DFT results

rhombohedral Bi2Se3 in R-3m | HSE06 | calculated smallest direct gap: 0.561 eV; vs experimental value: band gap = 0.3 eV (298 K)
corundum-type In₂O₃ in R3̄c | RPBE | calculated smallest direct gap: 1.342 eV; vs experimental value: In2O3 (Ia-3): optical gap = 3.7 eV
zinc-blende AlP in F-43m | PBE+SOC | calculated smallest direct gap: 3.074 eV; vs experimental value: smallest direct gap = 3.63 eV (zincblende, at zone centre, extrapolated to 0 K)
LaYO₃ in P3m1 | HSE06 | calculated smallest direct gap: 6.000 eV
MgCdZnO3 in Cm, +1% uniaxial strain along [001] | HSE06@PBE | calculated smallest direct gap: 2.410 eV
cubic Rb₂Se | LAK | calculated smallest direct gap: 2.400 eV
CuPt-ordered InGaAs2 in R3m, -1% biaxial strain in the (0001) plane | r2SCAN (remark: doubtful: the gap is so narrow that the bands may be crossed or inverted) | calculated smallest direct gap: 0.143 eV; vs experimental value: unstrained Ga0.5In0.5As (alloy, F-43m): band gap = 0.75 eV
In₃AlO₆ in R3, +1.2% (0001) biaxial strain | PBE | calculated smallest direct gap: 1.556 eV
LiF in Fm-3m, at 20 GPa | GW (G₀W₀@PBE) | calculated smallest direct gap: 15.93 eV; vs experimental value: LiF (Fm-3m) at ambient pressure: band gap = 14.2 eV (single crystal, direct)
NaAlTe₂ in I4/mcm, -0.5% (001) biaxial strain | GLLB-SC | calculated smallest direct gap: 2.671 eV
Y₃Sc₃InN₇ in R3m, +1.5% (0001) biaxial strain | r2SCAN | calculated smallest direct gap: 1.372 eV
delafossite CuInO2 in R-3m, +1.6% biaxial strain in the (10-10) plane | PBE (remark: doubtful: the gap is so narrow that the bands may be crossed or inverted) | calculated smallest direct gap: 0.466 eV